First-principles data

Ru6RhAl7 [P4/mmm] by BEEF-vdW (remark: doubtful: it includes the strain energy of another functional's geometry) → energy of formation -0.73 eV/atom
Nb2IrS6 [C2/m], sheet, 1L by rev-vdW-DF2 → energy of formation -0.87 eV/atom
Ti6AlInO2 [Amm2] by PBEsol → energy of formation -1.30 eV/atom
Ge2AlTaO6 [R3] by vdW-DF-C09 (remark: doubtful: it includes the strain energy of another functional's geometry) → energy of formation -2.34 eV/atom